Simulation summary

Formula, Symmetry, Theory, Volume [Å³/atom]
tetragonal Ga2CuNb, "P4/mmm, tetragonal", r²SCAN, 14.7